Mg on Ti's site in anatase TiO2 [I41/amd] (net spin 1 μB at charge +1 and 0 μB at charge 0) was studied in DD-r2SCAN (remark: the same atoms are lower as another defect; such values missed their lab check), where its ħΩ (charge +1, +1/0 configuration coordinate) equals 39 meV, its E_rel (q = 0, from the q = +1 geometry) equals 1.57 eV, its Huang-Rhys parameter for charge state 0, from the relaxed geometry of charge state +1 equals 33, its ħΩ (charge 0, +1/0 configuration coordinate) equals 44 meV and its spectral width of the emission at T = 0 K (e⁻ capture, initial q = +1) equals 0.64 eV.